Calculated properties

* 1T-vanadium diselenide, [0001] axis strained by +2%, remaining dimensions unchanged: rVV10 net magnetization 0.26 μB per atom
* Ca₂AuN (R3m, No. 160): optB88-vdW directional harmonic mean hole mass ⟨1/mh*⟩⁻¹ 3.129 m₀
* ZnMg₃SeTeS₂ (Pmm2, No. 25): r²SCAN+D4 atomic volume 24.8 A^3/atom
* HfTi₂O (Cmmm, No. 65): DFT (PBEsol) DOS within ~0.2 eV of EF 0.513 states/eV per atom, mean Fermi speed 3.305 10⁵ m/s, VRH shear modulus G 100.2 GPa, aggregate Young's modulus Y (VRH) 249.2 GPa, Poisson's ratio (Voigt–Reuss–Hill average) 0.243, longitudinal wave velocity of the polycrystalline aggregate 5.892 km s⁻¹
* ordered Al₀.₅In₀.₅Te (P4/mmm, No. 123): DFT (r2SCAN) volumetric mass density 5.949 g/cc, mean NN distance 3.026 angstrom, mean separation ⟨d⟩ between indium and its 6 closest neighbors 3.026 angstrom, mean separation ⟨d⟩ between aluminum and its 6 closest neighbors 3.026 angstrom
* RbCsZnO₂ (I4mm, No. 107): N12 (remark: without LO-TO splitting) maximum zone-center phonon frequency (no LO-TO splitting) 748 cm⁻¹
* HfSc₂Au (P4/mmm, No. 123): hybrid DFT (HSE06) calculated bandgap energy 0.00 eV
* Al₄Sb₃Se (Pmm2, No. 25): hybrid DFT (HSE06) calculated bandgap energy 0.00 eV